Calculated properties

crystal & theory & remark & result \\
\hline
F diffusion in bulk hcp Ru & PBEsol & the same calculation in r2SCAN missed its lab check & activation energy of diffusion, E$_{a}$, with any defect formation energy included 1.92 eV \\
diffusion of Al along the boundary of a Σ7 (321)[-111] symmetric tilt bicrystal of fcc Rh & r2SCAN & this method missed its lab check & diffusion activation energy along [-111], including any defect formation 1.90 eV; diffusion activation energy along [1-45], including any defect formation 1.90 eV; change in diffusion activation energy from bulk to boundary (direction of lowest activation energy) -1.57 eV; lowest grain-boundary diffusion activation energy relative to bulk, including the segregation energy -1.68 eV \\